Computed values

Task: estimate the revM11 result for Ga2Rb2As2O (C2/m) (on the lattice of Rb2In2As2O).
Answer: theoretical bandgap 4.96 eV

Task: estimate the HSE result for LuSiNO2 (Imma).
Answer: theoretical bandgap 3.68 eV